{"compound": "surface-hydroxylated m-ZrO₂(1̄11) (4.5 OH_br/nm²)", "system": "Zr atom (in C9H17N2O3Zr; bonded to 2 N and 5 C, and to 2 O of the surface) of the adsorbed product of the step O-Zr(C5H5)(NMe2)2* + O3 → O-Zr(C5H5)(NMe2)(NMeCH2-OOOH)* (earlier: ZrCp(NMe2)3 binds at O-H and loses NMe2 as HNMe2), adsorbate coverage of 0.75 per nm²", "method": "PBEsol ΔSCF on r2SCAN+rVV10 geometries", "remark": "its lab check passed, but had no case like this; the product may have lower forms; less sure for a transition metal in a compound", "Zr 3d5/2 core-level shift with respect to the substrate line [eV]": -0.30}